{"formula": "Ba2CdTe3(001) surface", "sg": "Pnma, No. 62", "xc": "r²SCAN+rVV10", "surface energy [J/m²]": 0.44}
{"formula": "MgGeP2", "sg": "I-42d, No. 122", "xc": "derived from r²SCAN and from AFQMC on cohesion (with the RPA's size correction)", "AFQMC cohesive energy density [eV/Å³]": 0.1615}
{"formula": "Li3CaGa2(100) surface", "sg": "C2/m, No. 12", "xc": "r²SCAN", "work function [eV]": 2.80}
{"formula": "CoPt3O6", "sg": "Cmmm", "xc": "PBEsol+DMFT at 600 K, paramagnetic", "largest DMFT instantaneous local moment m_inst along the spin quantisation axis [μ_B]": 2.93, "largest persistent on-site moment along one axis in the paramagnetic DMFT solution [μ_B]": 2.91, "Eg (DMFT, paramagnetic) [eV]": 0.42}
{"formula": "Na4RuO4", "sg": "I4/m, No. 87", "xc": "r²SCAN", "G-modulus [GPa]": 31, "Young's modulus E [GPa]": 78}
{"formula": "MoRu7", "sg": "P-6m2", "xc": "r²SCAN", "net magnetization [μB/atom]": 0.00}
{"formula": "CuTi2O5", "sg": "C2/c, No. 15", "xc": "spin-polarised G0W0 from HSE06 (with r²SCAN+U's spin-orbit coupling added)", "splitting between majority- and minority-spin CBMs (HSE06-based G0W0, SOC included) [eV]": 0.00, "fundamental gap from one-shot GW on top of HSE06 including spin–orbit effects [eV]": 3.93, "energy of the lowest unoccupied d state above the CBM (G0W0 on HSE06, with SOC) [eV]": 0.00}
{"formula": "colquiriite-type LiCaVF6", "sg": "P-31c", "xc": "HSE06", "V/N [Å3/atom]": 12.6}
{"formula": "CaZnF4", "sg": "Cmc2_1, No. 36", "xc": "HSE06", "theoretical minimum direct energy gap [eV]": 7.18}
{"formula": "Fe4O5", "sg": "Cmcm, No. 63", "xc": "r²SCAN", "average voltage vs. Li down to 0.05 V [V]": 1.54, "specific capacity for lithium down to 0.05 V [mAh/g]": 883, "volume expansion on discharge to 0.05 V vs. Li metal [%]": 90}
{"formula": "La7Mo7O30", "sg": "R-3", "xc": "r²SCAN+U", "G-modulus [GPa]": 55, "Young's modulus E [GPa]": 143}
{"formula": "ZrMnSi2", "sg": "Immm", "case": "u: 7.0, double counting: fixed, bands: r2scan, kelvin: 600", "xc": "r²SCAN+DMFT at 600 K with U = 7 eV and a fixed double counting, paramagnetic", "Eg (DMFT, paramagnetic) [eV]": 0.0, "largest persistent on-site moment along one axis in the paramagnetic DMFT solution [μ_B]": 1.10, "largest DMFT instantaneous local moment m_inst along the spin quantisation axis [μ_B]": 2.17}
{"formula": "ordered In2Se0.5S2.5(110) surface", "sg": "Imma, No. 74", "xc": "r²SCAN", "surface energy [J/m²]": 0.38}
{"formula": "ThZn3", "sg": "P6_3/mmc, No. 194", "xc": "r²SCAN", "bulk modulus [GPa]": 90}
{"formula": "Ni4AlGe3(11-20) surface", "sg": "R3, No. 146", "case": "non-spin-polarized", "xc": "r²SCAN", "surface energy [J/m²]": 1.04}
{"formula": "La2CuS4", "sg": "P2_1/c, No. 14", "xc": "HSE06", "theoretical minimum direct energy gap [eV]": 2.47, "theoretical band-gap energy (incl. SOC) [eV]": 2.46}
{"formula": "TaMoO4(010) surface", "sg": "Cmmm, No. 65", "xc": "r²SCAN", "surface energy [J/m²]": 0.89}
{"formula": "Zn2As2O7", "sg": "C2/m", "xc": "r²SCAN", "formation enthalpy [eV/atom]": -1.47}
{"formula": "LaZn2PN4", "sg": "I-42m, No. 121", "xc": "r²SCAN+rVV10", "density [g/cm^3]": 6.26, "decomposition energy (negative if stable) [meV per atom]": -67, "cohesive energy (E_coh) [eV/atom]": 4.73}
{"formula": "Zr3TaSi2(131) surface", "sg": "Fmm2, No. 42", "xc": "r²SCAN", "surface energy [J/m²]": 2.24}
{"formula": "kyanite (Al2SiO5)", "sg": "P-1, No. 2", "expt.": "band gap = 9.4 eV (kyanite, 300 K, normal-incidence specular reflectance)", "xc": "HSE06", "theoretical VBM–CBM gap [eV]": 7.70}
{"formula": "Sc3Fe7B2", "sg": "R-3m", "xc": "r²SCAN", "net magnetization [μB/atom]": 1.05}
{"formula": "MnCo3Ga2", "sg": "Cmmm, No. 65", "xc": "r²SCAN", "net magnetization [μB/atom]": 0.00}
{"formula": "L10 TiGa", "sg": "P4/mmm", "xc": "the RPA on formation and cohesion (on r²SCAN's orbitals)", "remark": "from hcp Ti", "formation energy in the random phase approximation [eV/atom]": -0.50}